Calculated properties

At the LAK ΔSCF on r2SCAN geometries level, an O atom (bonded to 3 Hf at 2.08 to 2.27 Å; 2.3 Å from the defect's centre; 4.7 Å into the monoclinic HfO2(010) from the electrode's outer plane) at an O vacancy (4.3 Å into the monoclinic HfO2(010) from the electrode's outer plane) in a stack of stack of HfO2 (monoclinic, (010) orientation) between TiN(001) electrodes with its oxygen content raised by 3.7 atoms/nm² (remark: atoms' shifts narrowly missed their lab check; one small model of the interface; includes a wider rearrangement of the stack; the shift's zero is unsure by a few tenths of an eV) shows a core-level O 1s binding-energy shift (relative to the mean line 3 to 5.5 Å from the metal in the monoclinic HfO2(010) without the defect) of 0.01 eV.
According to PBEsol ΔSCF on r2SCAN+rVV10 geometries, an O atom (bonded to Mo, and to Al of the surface) of intact adsorbed MoO2Cl2 on clean AlN(10-10) (at a coverage of 1.08/nm²) (remark: not checked against measurements; partly dissociated, with a bond stretched by over 18%; at best metastable, as a reacted form is lower; less sure, as electrons probably drifted into a level that the hole pulls down) has a core-level O 1s binding-energy shift (relative to O bonded to Mo in gaseous MoO2Cl2) of -2.17 eV.
At the r2SCAN ΔSCF level, the V_O-F_O complex in alpha-Al2O3 (R-3c, no. 167) (charge +1, atom: O with 4 Al at 1.88 to 1.96 Å, 2.6 Å from the defect) (remark: such values missed their lab check) shows a core-level O 1s binding-energy shift (relative to the perfect crystal) of 0.49 eV, an initial-state part of the O 1s shift (relative to the perfect crystal) of 0.67 eV and a final-state (screening) part of the O 1s shift (relative to the perfect crystal) of -0.18 eV.
According to r2SCAN ΔSCF on r2SCAN+rVV10 geometries, an O atom (bonded to H and C; donating an H bond to O) of intact adsorbed EtCOOH on (-111)-oriented monoclinic HfO2 after surface hydroxylation (2.3 × 10¹⁴ terminal and 2.3 × 10¹⁴ bridging OH groups/cm²) (at a coverage of 0.76/nm²) (remark: not checked against measurements; at best metastable, as a reacted form is lower) has a core-level O 1s binding-energy shift (relative to O bonded to H and C in gaseous EtCOOH) of -1.82 eV, an initial-state part of the O 1s shift (relative to O bonded to H and C in gaseous EtCOOH) of -0.09 eV and a final-state (screening) part of the O 1s shift (relative to O bonded to H and C in gaseous EtCOOH) of -1.73 eV.
At the RPBE ΔSCF on r2SCAN+rVV10 geometries level, an O atom (bonded to C, and to Ru of the surface; one of 2 alike) of intact adsorbed CoCp(CO)2 on bare Ru(0001) (coverage 0.99 per nm²) (remark: not checked against measurements; at best metastable, as a reacted form is lower) shows a core-level O 1s binding-energy shift (relative to O bonded to C in gaseous CoCp(CO)2, after adding the adsorbate-free surface's work function) of -3.24 eV.
At the r2SCAN ΔSCF level, an O atom (of a hydroxyl; neighbours Ga at 1.85 Å (which has 5 O), Ga at 2.04 Å (5 O); H at 0.982 Å; 0.98 Å from the defect) at interstitial H (charge +1; as a hydroxyl; nearest metals Zn at 2.4 Å, Ga at 2.4 Å, Ga at 2.5 Å, Ga at 2.5 Å and Zn at 2.6 Å) in amorphous In-Ga-Zn oxide (In:Ga:Zn = 1:3:6) (remark: a learned potential made the glass; includes a lasting rearrangement of the glass; without the cell's charged background, about 0.2 eV higher per unit of positive charge) shows a core-level O 1s binding-energy shift (relative to its element's mean in the defect-free film) of 1.10 eV.
According to HSE06 ΔSCF, an O atom (bonded to 2 Si at 1.61 Å with an angle of 158°; 5.4 Å into the amorphous SiO2 from the interface at the Si face (0001) of 4H-SiC) in a stack of 4H-SiC with SiO2 films on its polar faces (model 3) (remark: atoms' shifts narrowly missed their lab check; one small model of the interface) has a core-level O 1s binding-energy shift (relative to the mean line inside the amorphous SiO2) of 0.08 eV.
At the r2SCAN ΔSCF on HSE06 geometries level, the mean line of the regular O atoms inside the amorphous SiO2 in a stack of SiO2 (amorphous) on Ga2O3(010) (β phase) (remark: one small model of the interface; includes this model's interface dipole) shows a core-level O 1s binding-energy shift (relative to the mean line inside the β-Ga2O3) of 1.05 eV.
According to PBEsol ΔSCF on r2SCAN+rVV10 geometries, an O atom (bonded to 3 W of the surface) of reacted N2O (split into N2 (on W) and O (on W)) on pristine tungsten (110) substrate (at a coverage of 0.88/nm²) (remark: not checked against measurements; other products may be lower) has a core-level O 1s binding-energy shift (relative to O bonded to N in gaseous N2O, after adding the adsorbate-free surface's work function) of -6.10 eV.
According to HSE06 ΔSCF on r2SCAN geometries, an O atom (of a hydroxyl; neighbours Zn at 2.02 Å (which has 4 O), In at 2.12 Å (5 O); H at 0.978 Å; 0.98 Å from the defect) at interstitial H (charge +1; as a hydroxyl; nearest metals Zn at 2.4 Å, In at 2.4 Å, Zn at 2.6 Å, Ga at 2.7 Å and Zn at 2.9 Å) in amorphous In-Ga-Zn oxide (In:Ga:Zn = 2:2:1) (remark: a learned potential made the glass; without the cell's charged background, about 0.2 eV higher per unit of positive charge) has a core-level O 1s binding-energy shift (relative to its element's mean in the defect-free film) of 1.35 eV.
At the HSE06 ΔSCF on r2SCAN geometries level, an O atom (neighbours Ga at 1.80 Å (which has 4 O), Ga at 1.81 Å (4 O), In at 2.60 Å (6 O)) in a-InGaZnO (In:Ga:Zn = 2:1:1) (pristine, quenched model 2) (remark: not checked against measurements; a learned potential made the glass) shows a core-level O 1s binding-energy shift (relative to its element's mean in the defect-free film) of 0.07 eV.
At the HSE06 ΔSCF on r2SCAN geometries level, an O atom (neighbours Ga at 1.85 Å (which has 4 O), Ga at 1.87 Å (3 O), Zn at 1.95 Å (4 O); 1.81 Å from the defect) at an O vacancy holding one H (charge -1; as H on metal; the missing O was bonded to 2 Ga and 1 Zn; nearest metals Ga at 1.9 Å, Zn at 1.9 Å, Ga at 2.4 Å, Zn at 3.2 Å and Ga at 3.3 Å) in a-Ga-Zn-O (cation ratio Ga:Zn = 1:1) (remark: not checked against measurements; a learned potential made the glass; metals trap two of the electrons, and in HSE06 such forms are almost never as stable as charge +1; without the cell's charged background, about 0.2 eV higher per unit of positive charge) shows a core-level O 1s binding-energy shift (relative to its element's mean in the defect-free film) of -0.33 eV.
According to PBEsol ΔSCF on HSE06 geometries, an O atom (bonded to 3 Al at 1.73 to 1.89 Å; 2.9 Å from the defect's centre; 3.2 Å into the amorphous Al2O3 from the interface) at an O vacancy with added N (charge -1; 5.3 Å into the amorphous Al2O3 from the interface) in a stack of a-Al2O3/a-In3GaZn2O8 stack (remark: atoms' shifts narrowly missed their lab check; one small model of the interface; includes this model's interface dipole) has a core-level O 1s binding-energy shift (relative to the mean line inside the amorphous In3GaZn2O8 without the defect) of 0.19 eV, an initial-state part of the O 1s shift (relative to the mean line inside the amorphous In3GaZn2O8 without the defect) of -1.30 eV and a final-state (screening) part of the O 1s shift (relative to the mean line inside the amorphous In3GaZn2O8 without the defect) of 1.49 eV.
According to r2SCAN ΔSCF, an O atom (neighbours Zn at 2.00 Å (which has 4 O), Zn at 2.00 Å (4 O), Ga at 2.09 Å (5 O), In at 2.16 Å (6 O)) in a-InGaZnO (In:Ga:Zn = 3:1:2) (pristine, quenched model 1) (remark: not checked against measurements; a learned potential made the glass) has a core-level O 1s binding-energy shift (relative to its element's mean in the defect-free film) of -0.15 eV.
According to PBEsol ΔSCF on HSE06 geometries, an O atom (bonded to 3 Al at 1.78 to 1.86 Å; 5.3 Å from the defect's centre; 3.4 Å into the amorphous Al2O3 from the interface at the Ga face (0001) of Al0.25Ga0.75N) at an O vacancy (charge 0; 4.8 Å into the amorphous Al2O3 from the interface at the Ga face (0001) of Al0.25Ga0.75N) in a stack of Al2O3-on-Al0.25Ga0.75N heterostructure with (0001) substrate orientation (remark: atoms' shifts narrowly missed their lab check; one small model of the interface; the glass has partly ordered; atoms move off their sites) has a core-level O 1s binding-energy shift (relative to the mean line inside the amorphous Al2O3 without the defect) of -0.14 eV, an initial-state part of the O 1s shift (relative to the mean line inside the amorphous Al2O3 without the defect) of -0.15 eV and a final-state (screening) part of the O 1s shift (relative to the mean line inside the amorphous Al2O3 without the defect) of 0.01 eV.
According to LAK ΔSCF on r2SCAN geometries, an O atom (bonded to 4 Hf at 2.12 to 2.29 Å; 4.1 Å into the amorphous HfO2 from the electrode's outer plane) in a stack of TaN(001)/a-HfO2/TaN(001) stack (remark: atoms' shifts narrowly missed their lab check; one small model of the interface; the shift's zero is unsure by a few tenths of an eV) has a core-level O 1s binding-energy shift (relative to the mean line 3 to 5.5 Å from the metal in the amorphous HfO2) of 0.20 eV.
At the r2SCAN ΔSCF level, an O atom (neighbours Ga at 1.80 Å (which has 4 O), In at 2.16 Å (6 O), In at 2.18 Å (5 O); 2.98 Å from the defect) at an O vacancy (charge +2; the missing O was bonded to 2 In and 1 Ga; nearest metals In at 2.5 Å, In at 2.6 Å, Ga at 2.9 Å, Ga at 3.1 Å and In at 3.5 Å) in amorphous In-Ga oxide (In:Ga = 3:1) (remark: not checked against measurements; a learned potential made the glass; without the cell's charged background, about 0.2 eV higher per unit of positive charge) shows a core-level O 1s binding-energy shift (relative to its element's mean in the defect-free film) of -0.10 eV.
At the PBEsol ΔSCF on HSE06 geometries level, an O atom (bonded to 1 H at 0.97 Å, 1 Ga at 2.04 Å and 1 Hf at 2.27 Å; bonded to the added H; 0.4 Å into the amorphous InGaZnO4 from the interface) at interstitial H (charge +1; 0.5 Å into the amorphous HfO2 from the interface) in a stack of a-HfO2/a-InGaZnO4 stack (remark: atoms' shifts narrowly missed their lab check; one small model of the interface) shows a core-level O 1s binding-energy shift (relative to the same atom without the defect) of 2.25 eV, an initial-state part of the O 1s shift (relative to the same atom without the defect) of 1.52 eV and a final-state (screening) part of the O 1s shift (relative to the same atom without the defect) of 0.73 eV.
At the r2SCAN ΔSCF on HSE06 geometries level, an O atom (bonded to 1 H at 0.97 Å, 1 Al at 1.80 Å and 1 Zn at 2.01 Å; bonded to the added H; 0.1 Å into the amorphous InGaZn4O7 from the interface) at C on O's site with added H (charge 0; spin moment 1 μB; 1.4 Å into the amorphous InGaZn4O7 from the interface) in a stack of a-Al2O3/a-InGaZn4O7 stack (remark: atoms' shifts narrowly missed their lab check; one small model of the interface; the mean of any spin-split line; includes a wider rearrangement of the stack; a lower structure may be missing) shows a core-level O 1s binding-energy shift (relative to the mean line inside the amorphous InGaZn4O7 without the defect) of 2.38 eV.
According to RPBE ΔSCF on r2SCAN+rVV10 geometries, an O atom (in C2F3O2; bonded to C, and to 3 Mo of the surface) of reacted CF3COOH (split into C2F3O2 (on Mo) and H (on Mo)) on Mo(110), with half a layer of O in threefold hollows (2×1) (coverage 0.89 per nm²) (remark: not checked against measurements; other products may be lower) has a core-level O 1s binding-energy shift (relative to O bonded to C in gaseous CF3COOH, after adding the adsorbate-free surface's work function) of -2.11 eV.
At the r2SCAN ΔSCF on r2SCAN+rVV10 geometries level, an O atom (in O3Ru; bonded to Ru) of reacted RuO4 (split into O3Ru (on Ir) and O (on Ir)) on pristine iridium (111) substrate (at a coverage of 0.98/nm²) (remark: not checked against measurements; other products may be lower) shows a core-level O 1s binding-energy shift (relative to O bonded to Ru in gaseous RuO4, after adding the adsorbate-free surface's work function) of -4.47 eV, an initial-state part of the O 1s shift (relative to O bonded to Ru in gaseous RuO4, after adding the adsorbate-free surface's work function) of -0.90 eV and a final-state (screening) part of the O 1s shift (relative to O bonded to Ru in gaseous RuO4, after adding the adsorbate-free surface's work function) of -3.57 eV.
According to HSE06 ΔSCF on r2SCAN geometries, an O atom (of a hydroxyl; neighbours Zn at 2.01 Å (which has 4 O), Zn at 2.02 Å (4 O), Zn at 2.17 Å (4 O); H at 0.974 Å; 0.97 Å from the defect) at an O vacancy holding two H (charge +2; as one H on metal and a hydroxyl; the missing O was bonded to 1 Ga and 2 Zn; nearest metals Ga at 1.8 Å, Zn at 1.9 Å, Zn at 2.9 Å, Ga at 3.3 Å and Zn at 3.4 Å) in a-InGaZnO (In:Ga:Zn = 1:1:4) (remark: a learned potential made the glass; without the cell's charged background, about 0.2 eV higher per unit of positive charge) has a core-level O 1s binding-energy shift (relative to its element's mean in the defect-free film) of 1.79 eV.
At the HSE06 ΔSCF on r2SCAN+rVV10 geometries level, an O atom (bonded to H and C; donating an H bond to O) of intact adsorbed EtCOOH on dried a-SiO2 slab with a free OH coverage of 1.4 nm⁻² and strained Si exposed at the surface (at a coverage of 0.69/nm²) (remark: not checked against measurements; one small patch, and a learned potential made the glass; the surface is metastable, as it has a lower form; at best metastable, as a reacted form is lower) shows a core-level O 1s binding-energy shift (relative to O bonded to H and C in gaseous EtCOOH) of -0.13 eV.
According to r2SCAN ΔSCF, an O atom (neighbours Ga at 1.86 Å (which has 4 O), Zn at 2.01 Å (4 O), In at 2.14 Å (5 O), In at 2.28 Å (5 O); 2.78 Å from the defect) at an O vacancy holding one H (charge +1; as H on metal; the missing O was bonded to 3 In and 1 Ga; nearest metals In at 2.2 Å, In at 2.2 Å, In at 2.3 Å, Ga at 2.4 Å and In at 3.1 Å) in amorphous In-Ga-Zn oxide (In:Ga:Zn = 4:1:1) (remark: not checked against measurements; a learned potential made the glass; without the cell's charged background, about 0.2 eV higher per unit of positive charge) has a core-level O 1s binding-energy shift (relative to its element's mean in the defect-free film) of 0.41 eV.
According to r2SCAN ΔSCF, an O atom (neighbours In at 2.10 Å (which has 5 O), In at 2.11 Å (6 O), In at 2.13 Å (5 O); 2.68 Å from the defect) at interstitial H (charge -1; as H on metal; nearest metals In at 1.8 Å, In at 2.0 Å, In at 2.5 Å, In at 3.3 Å and In at 3.7 Å) in amorphous In2O3 (remark: not checked against measurements; a learned potential made the glass; usually not the lowest form at this charge; without the cell's charged background, about 0.2 eV higher per unit of positive charge) has a core-level O 1s binding-energy shift (relative to its element's mean in the defect-free film) of -0.51 eV.
According to LAK ΔSCF on r2SCAN geometries, an O atom (neighbours Zn at 1.92 Å (which has 4 O), Zn at 1.96 Å (4 O), In at 2.27 Å (5 O), In at 2.27 Å (6 O); 2.49 Å from the defect) at an O vacancy (charge +2; the missing O was bonded to 2 In and 1 Zn; nearest metals In at 2.2 Å, Zn at 2.5 Å, Ga at 2.9 Å, In at 3.4 Å and Zn at 3.5 Å) in amorphous InGaZnO4 (cooled at 3 K/ps) (remark: not checked against measurements; a learned potential made the glass; without the cell's charged background, about 0.2 eV higher per unit of positive charge) has a core-level O 1s binding-energy shift (relative to its element's mean in the defect-free film) of 0.38 eV.
At the r2SCAN ΔSCF on r2SCAN+rVV10 geometries level, an O atom (bonded to H and C) of intact adsorbed acetic acid on p(2×2) asymmetric-dimer phase of clean Si0.5Ge0.5(100) (at a coverage of 0.82/nm²) (remark: not checked against measurements; one random arrangement of the alloy; less sure, as electrons probably drifted into a level that the hole pulls down) shows a core-level O 1s binding-energy shift (relative to O bonded to H and C in gaseous AcOH) of -1.15 eV and a final-state (screening) part of the O 1s shift (relative to O bonded to H and C in gaseous AcOH) of -3.03 eV.
According to r2SCAN ΔSCF on r2SCAN+rVV10 geometries, an O atom (bonded to Al and 2 Ru of the surface) of adsorbed atomic O on clean RuAl(110) (at a coverage of 1.00/nm²) (remark: not checked against measurements) has a core-level O 1s binding-energy shift (relative to O bonded to 2 H in gaseous H2O, after adding the adsorbate-free surface's work function) of -5.34 eV, an initial-state part of the O 1s shift (relative to O bonded to 2 H in gaseous H2O, after adding the adsorbate-free surface's work function) of 0.71 eV and a final-state (screening) part of the O 1s shift (relative to O bonded to 2 H in gaseous H2O, after adding the adsorbate-free surface's work function) of -6.05 eV.
According to r2SCAN ΔSCF, an O atom (bonded to 3 W at 2.00 to 2.12 Å; 1.1 Å outside the electrode's outer plane) in a stack of amorphous SiO2 capacitor with W(110) electrodes and 1.8 excess O atoms per nm² (remark: atoms' shifts narrowly missed their lab check; one small model of the interface; the stack has a lower, rebuilt form; the shift's zero is unsure by a few tenths of an eV) has a core-level O 1s binding-energy shift (relative to the mean line 3 to 5.5 Å from the metal in the amorphous SiO2) of -2.07 eV.
According to HSE06 ΔSCF on r2SCAN+rVV10 geometries, an O atom (in OH; bonded to H, and to Si of the surface; donating an H bond to N) of reacted N2O (split into N2 (with no bond to the surface) and OH (with H from the slab, on Si)) on H-terminated 4H-SiC(0001) (one H per surface Si) (at a coverage of 1.02/nm²) (remark: not checked against measurements; other products may be lower) has a core-level O 1s binding-energy shift (relative to O bonded to N in gaseous N2O) of -4.59 eV.
According to PBEsol ΔSCF on HSE06 geometries, an O atom (bonded to 3 Hf at 2.05 to 2.14 Å; 5.8 Å into the amorphous HfO2 from the interface) in a stack of a-HfO2/a-Al2O3 stack (remark: atoms' shifts narrowly missed their lab check; one small model of the interface) has a core-level O 1s binding-energy shift (relative to the mean line inside the amorphous HfO2) of -0.34 eV, an initial-state part of the O 1s shift (relative to the mean line inside the amorphous HfO2) of -0.34 eV and a final-state (screening) part of the O 1s shift (relative to the mean line inside the amorphous HfO2) of 0.00 eV.
At the HSE06 ΔSCF on r2SCAN geometries level, the V_Ga-Si_Ga complex in beta-Ga2O3 (charge -2, on the Ga site with 4 O at 1.84 to 1.87 Å, atom: O with 3 Ga at 1.89 to 1.94 Å, 2.0 Å from the defect) (remark: such values missed their lab check) shows a core-level O 1s binding-energy shift (relative to the same site in the perfect crystal) of -1.98 eV and a core-level O 1s binding-energy shift (relative to the mean over O's sites in the perfect crystal) of -1.88 eV.